Simulation summary

Sc in Fm-3m, (111) surface, 5.4 Å film
functional: GGA-PBE
D(E) averaged from about 0.2 eV below to about 0.2 eV above EF: 2.816 states/eV per atom

Nb2WMo2 in R-3m
functional: optB86b-vdW
D(E) averaged from about 0.2 eV below to about 0.2 eV above EF: 0.529 states/eV per atom

TiNbRu2 in Fm-3m, (110) surface, 8.7 Å slab
functional: r²SCAN
remark: doubtful
D(E) averaged from about 0.2 eV below to about 0.2 eV above EF: 0.632 states/eV per atom

TiGeSi in Fdd2, (100) surface, 4.9 Å slab
functional: PW91
D(E) averaged from about 0.2 eV below to about 0.2 eV above EF: 0.514 states/eV per atom

MoNiSi in F-43m
functional: r²SCAN
D(E) averaged from about 0.2 eV below to about 0.2 eV above EF: 0.427 states/eV per atom
average electron speed at the Fermi level: 1.764 10⁵ m/s
degree of spin polarisation around EF: 37.37 %
largest atomic spin magnetic moment: 1.421 μB

Al in Fm-3m, (111) surface, 6.9 Å film
functional: rSCAN
remark: doubtful
D(E) averaged from about 0.2 eV below to about 0.2 eV above EF: 0.330 states/eV per atom

Ni3IrGe2Si2 in I4mm
functional: r²SCAN
D(E) averaged from about 0.2 eV below to about 0.2 eV above EF: 0.225 states/eV per atom

ZnAg3 in P63/mmc, (0001) surface, 11.6 Å slab
functional: WC
remark: doubtful
D(E) averaged from about 0.2 eV below to about 0.2 eV above EF: 0.360 states/eV per atom

δ′-Ti2N in I41/amd, (001) surface, 8.9 Å film
functional: BLYP
D(E) averaged from about 0.2 eV below to about 0.2 eV above EF: 0.602 states/eV per atom

Ru, (10-10) surface slab, ~12 Å thick, outermost Ru replaced by Co
functional: PW91
D(E) averaged from about 0.2 eV below to about 0.2 eV above EF: 1.216 states/eV per atom
degree of spin polarisation around EF: -8.14 %
largest atomic spin magnetic moment: 1.512 μB

Ti2CoAl3 in P4mm, (110) surface, 6.1 Å film
functional: GGA-PBE
D(E) averaged from about 0.2 eV below to about 0.2 eV above EF: 1.042 states/eV per atom

IrCuAl2 in Cmme, (110) surface, 4.3 Å film
functional: rev-vdW-DF2
D(E) averaged from about 0.2 eV below to about 0.2 eV above EF: 0.585 states/eV per atom

TaNiB2 in Pnma, (001) surface, 4.1 Å slab
functional: r²SCAN
D(E) averaged from about 0.2 eV below to about 0.2 eV above EF: 0.551 states/eV per atom

B27 TiSi
functional: RPBE
D(E) averaged from about 0.2 eV below to about 0.2 eV above EF: 0.294 states/eV per atom

MnNiTe2 in P-3m1, (10-10) surface, 14.1 Å slab
functional: WC
D(E) averaged from about 0.2 eV below to about 0.2 eV above EF: 0.541 states/eV per atom
degree of spin polarisation around EF: 17.86 %
largest atomic spin magnetic moment: 4.101 μB

Rh, (111) surface slab, ~11 Å thick, outermost Rh replaced by Cu
functional: RPBE
D(E) averaged from about 0.2 eV below to about 0.2 eV above EF: 1.206 states/eV per atom

fluorite-type PtAl2 in Fm-3m, (311) surface, 10.7 Å film
functional: GGA-PBE
D(E) averaged from about 0.2 eV below to about 0.2 eV above EF: 0.470 states/eV per atom

Re3Ni, (0001) surface slab, ~9 Å thick, outermost Ni replaced by Co
functional: GGA-PBE
D(E) averaged from about 0.2 eV below to about 0.2 eV above EF: 0.978 states/eV per atom
degree of spin polarisation around EF: -18.62 %
largest atomic spin magnetic moment: 0.407 μB

SrAg2, (110) surface slab, ~8 Å thick, outermost Ag replaced by Zn
functional: r²SCAN
remark: doubtful
D(E) averaged from about 0.2 eV below to about 0.2 eV above EF: 0.456 states/eV per atom

ZrTiSi4 in Amm2, (010) surface, 3.6 Å slab
functional: DFT-LDA
D(E) averaged from about 0.2 eV below to about 0.2 eV above EF: 1.013 states/eV per atom

Fe3Co, (010) surface slab, t_film ≈ 8 Å, surface ∥ parent {110}_cubic, outermost Co → Cu
functional: r²SCAN
D(E) averaged from about 0.2 eV below to about 0.2 eV above EF: 0.637 states/eV per atom
degree of spin polarisation around EF: -56.40 %
largest atomic spin magnetic moment: 3.009 μB

MnFe3 in R-3m
functional: GGA-PBEsol
remark: doubtful
D(E) averaged from about 0.2 eV below to about 0.2 eV above EF: 1.632 states/eV per atom
average electron speed at the Fermi level: 3.080 10⁵ m/s

NbSiAs in P4/nmm, (100) surface, 6.9 Å film
functional: r²SCAN+D3(BJ)-ATM
D(E) averaged from about 0.2 eV below to about 0.2 eV above EF: 0.502 states/eV per atom

MoReS4 in Cm, 2D sheet, 1L nanosheet
functional: MS2
D(E) averaged from about 0.2 eV below to about 0.2 eV above EF: 0.487 states/eV per atom

Ti2AlSi3 in Amm2, (010) surface, 3.6 Å slab
functional: GGA-PBE
D(E) averaged from about 0.2 eV below to about 0.2 eV above EF: 0.948 states/eV per atom

Te, (10-11) film, about 15 Å thick, with Se for the outermost Te
functional: WC
D(E) averaged from about 0.2 eV below to about 0.2 eV above EF: 0.467 states/eV per atom

HfZrTaSe6 in Cm, 2D sheet, 1L nanosheet
functional: PBE+D3(BJ)
D(E) averaged from about 0.2 eV below to about 0.2 eV above EF: 0.322 states/eV per atom

TiNiGeSi in Pmn21, (100) surface, 7.6 Å slab
functional: DFT-LDA
D(E) averaged from about 0.2 eV below to about 0.2 eV above EF: 0.500 states/eV per atom

Fe2Ni in C2/m
functional: GGA-PBEsol
D(E) averaged from about 0.2 eV below to about 0.2 eV above EF: 0.959 states/eV per atom
degree of spin polarisation around EF: -9.13 %
largest atomic spin magnetic moment: 2.444 μB

RuPd4AlI2 in I4/mmm
functional: GGA-PBE
D(E) averaged from about 0.2 eV below to about 0.2 eV above EF: 0.827 states/eV per atom

Cu2Al3 in R-3m, (10-11) surface, 4.9 Å slab
functional: r²SCAN
remark: doubtful
D(E) averaged from about 0.2 eV below to about 0.2 eV above EF: 0.266 states/eV per atom

VSnS3Se in P21/m, 2D sheet, 1L nanosheet
functional: revPBE
D(E) averaged from about 0.2 eV below to about 0.2 eV above EF: 0.481 states/eV per atom
degree of spin polarisation around EF: 58.84 %
largest atomic spin magnetic moment: 0.941 μB